* gadolinium tantalate (C2/c): r2SCAN, with HSE06's ε∞ total (electronic + ionic) dielectric constant 18
* NaBaBiWO6 (P21/m): r²SCAN volume 16 Å3/atom
* LiGe2(AsO4)3 (R-3c): r2SCAN+rVV10 shear modulus 59 GPa, Young's modulus (Y) 151 GPa
* Ba2Zr6N9 (P-31m): GGA-PBEsol formation energy from the elements -1.6 eV/atom
* Ca2HfO4 (Pbam): r²SCAN density 5.84 g/cm3, formation energy with respect to competing phases 3 meV/atom, cohesive energy of the solid 6.65 eV/atom
* Ge2Ru3O10 (P-421m): r²SCAN density 6.70 g/cm3, formation energy with respect to competing phases 8 meV/atom, cohesive energy of the solid 5.11 eV/atom
* Ni3IrGe4 (P21/m), (012) slab: the study of adsorption in HSE06 (starting from r2SCAN's structures) adsorption energy E_ads of H at the HSE06 level -0.39 eV, adsorption energy E_ads of S at the HSE06 level -0.79 eV, ΔΔE_ads(H − S) from HSE06 hybrid DFT 0.40 eV
* RbGaSe2 (I4/mcm): HSE theoretical direct band gap 3.24 eV, bandgap calculated with spin–orbit coupling (SOC) 3.02 eV, density 4.49 g/cm3, formation energy with respect to competing phases 53 meV/atom